With rev-vdW-DF2, we obtain for the band of the Si-H stretch of SiH2 bonded to C and Si (2 modes per cell) at the reacting site after the step SiH3CH3(g) → SiH2CH3* + H* (at the two atoms of one dimer (bare Si and bare Si)) on clean Si(001)-(2×1) surface (cell area 2.4 nm²) (remark: the product may have lower forms) an intensity-weighted average harmonic wavenumber of 2104 cm⁻¹.
With rev-vdW-DF2, we obtain for the band of the Si-O stretch of OH bonded to Si (mixed with the bend of OH bonded to Si; motion of the slab's own bonds; the lower in wavenumber of 2 such; one mode per cell) at the reacting site after the step Hf-O-H* + ZrCl4 → Hf-O-ZrCl3* + HCl (earlier: HfCl4 binds at O-H and loses Cl as HCl, then H2O replaces the grafted group's Cl with OH, releasing HCl (three times)) on α-cristobalite SiO2(101) with a single-silanol density of 4.9 nm⁻² (cell area 1.6 nm²) (remark: such values missed their lab check in r2SCAN+rVV10; the product may have lower forms) a harmonic frequency of 890 cm⁻¹.